First-principles data

crystal & space group & system & method & remark & result \\
\hline
bilayer of GaSe-type GaInSe2 (Se-Ga-In-Se from the bottom) on SnSe2 in AbC CaaC stacking & - & sites lettered from the bottom, anions in capitals, strained to a common lattice & HSE06-D3(BJ) on r2SCAN+rVV10 geometries & not checked against measurements; sensitive to the layer spacing, which this method didn't relax & energy relative to AbC AbbA stacking 132.57 meV per unit cell \\
Al₂Pt & Fm-3m & S interstitial, most stable site, S takes a site of Pt and pushes that atom out, S next to 8 Al, host Pt displaced off the lattice sites & r2SCAN & - & shortest S-Al distance 2.47 Å; distance of S from the nearest ideal Pt site (a vacated one) 0.46 Å \\
cubic AlSb & - & Nb atom occupying an Al lattice site & DD-RSH-CAM & a further charge may be stable; a charge may not be stable & highest stable charge 1 e \\
CuAu-I ordered InGaAs2 & P-4m2 & Si on In's site next to interstitial H, In and Ga in alternate (001) planes (the real alloy is mostly random), charge 0, Cs symmetry, local vibrational mode: the 2nd highest of 5, a bend or wag of H across its bond to Si & r2SCAN & - & share of the mode's kinetic energy (on the defect's H) 0.99; angle of the motion from the c axis (for the defect's H) 33 degrees \\
Au(NH₂OH)₂⁺ (aq) & - & linear, singlet, ligand bound by 2 amine N, protonated at O on N ×2; ligand, in any protonation state: hydroxylamine & B3LYP-D4/C-PCM with no outer waters & - & highest harmonic wavenumber 3740 cm-1 \\
(100) surface of Si₀.₅Ge₀.₅ with each dimer capped by OH at silicon and H at germanium, the groups alternating sides along the row & - & surface Si atom (bonded to Si and 2 Ge, and to O of the adsorbate; 1.5 Å below the adsorbate-free surface's top heavy atom) beside reacted AlMe2(OiPr) (turned into C5H14AlO2 (with OH from the slab, on Si)), coverage 0.82 per nm² & PBEsol ΔSCF on r2SCAN+rVV10 geometries & its lab check passed, but had no case like this; one random arrangement of the alloy; other products may be lower & core-level Si 2p3/2 binding energy (from the vacuum level of the adsorbate-free surface, calibrated to one measured line) 104.82 eV; core-level Si 2p3/2 binding-energy shift (relative to the substrate's own line) 1.06 eV \\
α-cristobalite SiO2(101) with 4.9 single silanols per nm² & - & reaction Y-O-H* + TiCl4 → Y-O-TiCl3* + HCl (next cycle's ligand exchange; following O-H* + YCp3 → O-Y(C5H5)2* + CpH and then O-Y(C5H5)2* + H2O → O-Y(C5H5)(OH)* + CpH and then O-Y(C5H5)(OH)* + H2O → O-Y(OH)2* + CpH; the grafted Y is bonded to three O and one OH of the surface), 1.63 nm² cell & HSE06-D3(BJ)//r2SCAN+rVV10 & not checked against measurements; a surface group had already gained or lost an atom, unlike in the equation; the starting fragment isn't quite the equation's & adsorption energy before reaction (negative if bound) -2.07 eV; reaction energy (from the separated reactants to the separated products) -1.11 eV; reaction energy (from the separated reactants to the separated products, at the best site found) -1.23 eV; reaction energy (from the separated reactants to the adsorbed products, before desorption) -1.51 eV; desorption energy of the gaseous product 0.40 eV \\
pseudomorphic Al₀.₂₅Ga₀.₇₅N layer on a GaN(0001) substrate & - & Ga atom (bonded to 4 N at 1.91 to 1.96 Å; 3.7 Å from the defect's centre; 3.6 Å into the Al0.25Ga0.75N from the interface at the N face (000-1) of GaN) at interstitial H (charge -1; 0.3 Å into the Al0.25Ga0.75N from the interface at the N face (000-1) of GaN) in a stack & r2SCAN ΔSCF on HSE06 geometries & atoms' shifts narrowly missed their lab check; one small model of the interface; the alloy is an ordered stand-in & core-level Ga 2p binding-energy shift (relative to the same atom without the defect) -0.46 eV \\
cubic diamond (C) & - & defect pair of a substitutional O dopant and a substitutional Mg dopant, in its lowest form at each charge & HSE06 & the spin is unsure & lowest principal value of the elastic dipole (positive if it expands the crystal) (charge 0) 25.2 eV; middle principal value of the elastic dipole (positive if it expands the crystal) (charge 0) 33.9 eV; highest principal value of the elastic dipole (positive if it expands the crystal) (charge 0) 46.1 eV \\
hydroxylated m-HfO₂(-111) with 2.3 terminal and 2.3 bridging OH per nm² & - & reaction O-H* + GeBr4 → O-GeBr3* + HBr (first ligand exchange), 1.31 nm² cell & HSE06-D3(BJ)//r2SCAN+rVV10 & - & theoretical gap of the thin slab with its surface states (before the step) 5.93 eV; highest occupied level of the slab (before the step, relative to vacuum) -7.75 eV; lowest unoccupied level of the slab (before the step, relative to vacuum) -1.82 eV \\
clean (0001) surface of cobalt & - & band of the symmetric Co-N stretch of NH bonded to C and two Co (mixed with the motion of the slab's own bonds; one mode per cell) at the reacting site after the step aniline → NHPh* + H* (aniline dissociates at a bond to H), 0.8 nm² cell & PBEsol & the product may have lower forms & mean length of the stretching bonds 2.082 Å \\
an O vacancy with added N near the interface of amorphous HfO2 on amorphous InGa3Zn2O8 & - & 2.0 Å into the amorphous HfO2 from interface 1 & TASK & one site in one model; a metastable level in HSE06; the defect moves or rebonds away from this site; includes a wider rearrangement of the stack; the same calculation in HSE06 missed its lab check & transition level above valence band of amorphous InGa3Zn2O8 (+4/+3) 2.35 eV; transition level above valence band of amorphous InGa3Zn2O8 (+3/+2) 2.34 eV \\
AbC/AcB structure of antiparallel (AP) bilayer GeI₂ & - & sites lettered from the bottom, anions in capitals & r2SCAN+rVV10 & not checked against measurements & valence band maximum relative to the vacuum above (at 0.24 of the way from Γ to K) -5.966 eV; share of the valence band maximum on layer 1 from the bottom 51 %; share of the valence band maximum on layer 2 from the bottom 49 %; conduction band minimum relative to the vacuum above (at Γ) -3.642 eV; share of the conduction band minimum on layer 1 from the bottom 49 %; share of the conduction band minimum on layer 2 from the bottom 51 % \\
Al(C₂H₅)Cl₂ at Al-terminated ZrAl₃(110) (D0₂₃ phase) & - & - & detailed balance with unit sticking on RPBE//rev-vdW-DF2 & the same calculation in rev-vdW-DF2 missed its lab check on binding energies & log10 of the desorption rate constant in s⁻¹ (200 °C) 7.2; log10 of the desorption rate constant in s⁻¹ (300 °C) 9.0; log10 of the desorption rate constant in s⁻¹ (400 °C) 10.2 \\
amorphous gallium zinc oxide with an atomic Ga:Zn ratio of 1:1 & - & O atom (of a hydroxyl; neighbours Zn at 2.01 Å (which has 3 O), Ga at 2.03 Å (4 O), Zn at 2.07 Å (4 O); H at 1.015 Å; 1.01 Å from the defect) at interstitial H (charge -1; as a hydroxyl; nearest metals Zn at 2.4 Å, Zn at 2.5 Å, Ga at 2.6 Å, Zn at 2.7 Å and Ga at 2.9 Å) & r2SCAN ΔSCF & a learned potential made the glass; metals trap two of the electrons; without the cell's charged background, about 0.2 eV higher per unit of positive charge & core-level O 1s binding-energy shift (relative to its element's mean in the defect-free film) 0.52 eV \\
reaction Cu(hfac)(cod)* → Cu(hfac)* + cod* on Al-terminated θ-CuAl2(001) precovered with 15.9 Al per nm² & - & 1.83 nm² cell, cod: 1,5-cyclooctadiene, hfac: hexafluoroacetylacetonate & r2SCAN+rVV10//rev-vdW-DF2 & the same calculation in rev-vdW-DF2 missed its lab check on clean surfaces' barriers; the saddle has no imaginary mode on a rigid slab; the surface itself rearranges & energy of the transition state relative to the gas-phase reactant -2.53 eV \\